DFT results

Within r²SCAN, Mg5Ga2 (Ibam, No. 72) is found to have a reflectance (450 nm) of 78 %, a reflectance (550 nm) of 76 %, a reflectance (633 nm) of 76 % and a reflectance (650 nm) of 76 %.
V3W3B4 (Amm2, No. 38) was studied in r²SCAN, where its reflectance (450 nm) equals 50 %, its reflectance (550 nm) equals 57 %, its reflectance (633 nm) equals 58 % and its reflectance (650 nm) equals 57 %.
Within r²SCAN, Ca3Au2In (P4/mmm, No. 123) is found to have a reflectance (450 nm) of 44 %, a reflectance (550 nm) of 50 %, a reflectance (633 nm) of 66 % and a reflectance (650 nm) of 70 %.
Ag6Au5Ga (Immm, No. 71) was studied in r²SCAN, where its reflectance (450 nm) equals 65 %, its reflectance (550 nm) equals 81 %, its reflectance (633 nm) equals 85 % and its reflectance (650 nm) equals 86 %.
SrScBi (I4/mmm) was studied in r²SCAN+rVV10, where its reflectance (450 nm) equals 42 %, its reflectance (550 nm) equals 38 %, its reflectance (633 nm) equals 31 % and its reflectance (650 nm) equals 30 %.
Within r²SCAN, Y4Co3Al16 (P4/mmm) is found to have a reflectance (450 nm) of 53 %, a reflectance (550 nm) of 54 %, a reflectance (633 nm) of 53 % and a reflectance (650 nm) of 52 %.
Within r²SCAN+rVV10, Pt2BiTe (P-3m1, No. 164) is found to have a reflectance (450 nm) of 55 %, a reflectance (550 nm) of 64 %, a reflectance (633 nm) of 65 % and a reflectance (650 nm) of 66 %.
Within r²SCAN, La2Pd4Sb3P (P-4m2, No. 115) is found to have a reflectance (450 nm) of 46 %, a reflectance (550 nm) of 47 %, a reflectance (633 nm) of 47 % and a reflectance (650 nm) of 46 %.
Within r²SCAN, Fe3AuAl4 (P4/mmm) is found to have a reflectance (450 nm) of 43 %, a reflectance (550 nm) of 47 %, a reflectance (633 nm) of 52 % and a reflectance (650 nm) of 52 %.
Within r²SCAN, Hf3Nb2In3 (Immm, No. 71) is found to have a reflectance (450 nm) of 52 %, a reflectance (550 nm) of 58 %, a reflectance (633 nm) of 57 % and a reflectance (650 nm) of 57 %.
CoNi6Al (P4/mmm, No. 123) was studied in r²SCAN, where its reflectance (450 nm) equals 64 %, its reflectance (550 nm) equals 66 %, its reflectance (633 nm) equals 67 % and its reflectance (650 nm) equals 68 %.
Within r²SCAN, Hf2AuAl3 (R-3m, No. 166) is found to have a reflectance (450 nm) of 47 %, a reflectance (550 nm) of 54 %, a reflectance (633 nm) of 53 % and a reflectance (650 nm) of 53 %.
Within r²SCAN, Ca2Ir2P (C2/c) is found to have a reflectance (450 nm) of 40 %, a reflectance (550 nm) of 41 %, a reflectance (633 nm) of 41 % and a reflectance (650 nm) of 42 %.
Within r²SCAN+rVV10, La4SiPSe2 (P2/m) is found to have a reflectance (450 nm) of 31 %, a reflectance (550 nm) of 26 %, a reflectance (633 nm) of 26 % and a reflectance (650 nm) of 27 %.
Nb5Rh6Au (Immm, No. 71) was studied in r²SCAN, where its reflectance (450 nm) equals 60 %, its reflectance (550 nm) equals 62 %, its reflectance (633 nm) equals 62 % and its reflectance (650 nm) equals 62 %.
Within r²SCAN, CrRh3 (Pm-3m, No. 221) is found to have a reflectance (450 nm) of 68 %, a reflectance (550 nm) of 72 %, a reflectance (633 nm) of 77 % and a reflectance (650 nm) of 77 %.